Computed values

According to r2SCAN+D4, HgMgZn<sub>4</sub>S<sub>4</sub>Se<sub>2</sub> (Cm) (remark: doubtful: it includes the strain energy of another functional's geometry) has an energy of mixing ΔE<sub>mix</sub> (reference states: HgZn<sub>5</sub>S<sub>4</sub>Se<sub>2</sub> and HgMg<sub>5</sub>S<sub>4</sub>Se<sub>2</sub>, both in space group Cm) of 6.881 meV/atom.